Calculated properties

The etch step (*CH2)SiF2(CH3) + HF(g) + H2O(g) → *CH3 + H2O(g) + SiF3(CH3)(g) (HF breaking the last Si-C back bond, with H2O as the proton's relay) on hydroxylated (101) surface of α-cristobalite SiO2 with 4.9 single silanol groups nm⁻² (surface unit cell of 1.63 nm²) was studied in ωB97M-V//r2SCAN+rVV10 with a CCSD(T) cluster correction (remark: not checked against measurements), where its co-adsorption energy of both molecules before reaction (negative if bound) equals -1.14 eV, its reaction energy (from the separated reactants to the separated products) equals -1.20 eV, its reaction energy (from the separated reactants to the adsorbed products, before desorption) equals -2.16 eV and its desorption energy of both gaseous products equals 0.97 eV.

Within r2SCAN+rVV10, the etch step (*Ge)(*Si)(*SiH)Ge(OH) + H2O(g) + H2O(g) → (*Ge)(*SiH)Ge(OH)2 + *SiH + H2O(g) (H2O breaking the Ge-Si back bond, with a second H2O as the proton's relay) on H-covered Si0.5Ge0.5(100) surface (2×1, 1 H on each dimer atom) (reacting Ge with initial Ge–O 1.81 Å, Ge–Si 2.40 and 2.48 Å and Ge–Ge 2.45 Å, 2.40 Å bond cleaved, 1.22 nm² supercell) (remark: not checked against measurements; one random arrangement of the alloy) is found to have a co-adsorption energy of both molecules before reaction (negative if bound) of -1.03 eV, a reaction energy (from the separated reactants to the separated products) of 0.25 eV, a reaction energy (from the separated reactants to the adsorbed products, before desorption) of -0.25 eV and a desorption energy of the gaseous product of 0.50 eV.